First-principles data

Calculations on GdFe$_{2}$ in Fd$\bar{3}$m with HSE (remark: not the ground state) yield a calculated band gap of 0.00 eV.

In the lab, CrTe (P63/mmc) shows a band gap of 0 eV (B8_1 (NiAs type), metallic, no gap). Calculations on NiAs-type CrTe in P6$_{3}$/mmc with r²SCAN yield a calculated band gap of 0.00 eV.

Calculations on K$_{3}$BO$_{3}$ in P6$_{3}$/m (in the unit cell of Tl$_{3}$BO$_{3}$) with r²SCAN yield a calculated band gap of 1.52 eV.

Calculations on ordered AlP$_{0.6}$As$_{0.4}$ in R3m with GW (G0W0 from HSE06) yield a calculated band gap of 2.09 eV.